DFT results

* Ag6HgIn (space group Amm2), (100) surface: DFT-r2SCAN E_surf 0.75 J m⁻²
* ZrSnO₄ (space group Cmmm): r2SCAN+rVV10 D_calc 6.10 g/cc, signed distance to the hull of all other phases (positive above) 48 meV/atom, cohesive energy (E_coh) 6.30 eV/atom
* AgAlTe₂ (110) (space group I4̄2d): DFT-r2SCAN E_vac − E_VBM 5.62 eV
* CoMoSeO6 (space group P21): r2SCAN+U+rVV10 mean atomic volume 12.2 A^3/atom
* Pd₄GaSi (021) (space group Pmc2₁): DFT-r2SCAN E_surf 1.56 J m⁻²
* ScSb₃Te₆ (0001) (space group R3̄m): r2SCAN+rVV10 E_surf 0.15 J m⁻²
* Ca₂MnO₄ (space group I4/mmm): DFT-r2SCAN mean atomic volume 11.4 A^3/atom
* LiSr₂Ga₇ (101) (space group C222): DFT-r2SCAN E_surf 0.86 J m⁻²